At the HSE06-D3(BJ)//r2SCAN+rVV10 level, (cyclopentadienyl)indium adsorbed on a full inhibitor layer of (dimethylamino)trimethylsilane (bound by SiMe3(NMe2) + H* → SiC3H9* + C2H7N; 2.8 per nm²) on amorphous SiO2 with 4.1×10¹⁴ OH/cm² (1.45 nm² supercell) (remark: not checked against measurements; one patch of a glass that a learned potential made; the slab has a lower form) shows a molecular adsorption energy (negative if bound) of -0.48 eV.